Calculated properties

[PBE+D3] ordered Mg₀.₆₂₅Zn₀.₃₇₅O [P1̄, no. 2], gallium replacing zinc (GaZn) (site 2 of 2), 1 in 6: theoretical largest spacing between adjacent energy levels near the Fermi level = 2.153 eV, theoretical gap between the highest occupied and lowest unoccupied levels = 0.000 eV